PBEsol on HSE06 geometries gives substitutional gold (AuSi) in diamond cubic Si (Fd3̄m, cubic) (q = 0, S = 1/2, approximately C1 symmetry) (remark: not the lowest state that a search found; the ground state is unsure) a total spin population on the Au atoms of 0.14 electrons and a total spin population on the Si atoms of 0.86 electrons.